Compound	Space group	Functional	Result
Mg5AgAuZn5	Pm	DFT (PBEsol)	calculated density 5.904 g cm⁻³; average nearest-neighbor distance 2.765 Å; unit-cell edge length a 5.157 Å; cell parameter along the b axis 2.999 Å; unit-cell parameter c 13.70 Å; cell angle beta (conventional cell) 90.27 degrees
ordered Ge0.75Sn0.25	#31	DFT (PBEsol)	calculated density 5.455 g cm⁻³; average nearest-neighbor distance 2.500 Å; unit-cell edge length a 4.149 Å; cell parameter along the b axis 6.857 Å; unit-cell parameter c 7.201 Å; average bond length from Sn to its 4 closest atoms 2.629 Å